Calculated properties

Crystal & Space group & Case & Functional & Result \\
\hline
AuCu I(101) surface & - & - & the study of adsorption in HSE06 (starting from r2SCAN's structures) & HSE06 ΔE_ads(O) 2.15 eV; HSE06 adsorption energy of OH 0.82 eV; HSE06-calculated ΔE_O* − ΔE_OH* 1.34 eV \\
Ga₆La(201) surface & C2/m, monoclinic & - & the study of adsorption in HSE06 (starting from r2SCAN's structures) & HSE06 ΔE_ads(O) -0.58 eV \\
ZnIn2GeN4 & Pmn21 & (110) surface & the study of adsorption in HSE06 (starting from r2SCAN's structures) & HSE06 ΔE_ads(O) 2.25 eV; HSE06 ΔE_ads(S) -0.63 eV; HSE06 adsorption energy of O relative to that of S 2.88 eV \\
GePbSnY(010) surface & Cmcm, orthorhombic & - & the study of adsorption in HSE06 (starting from r2SCAN's structures) & HSE06 ΔE_ads(O) 1.47 eV \\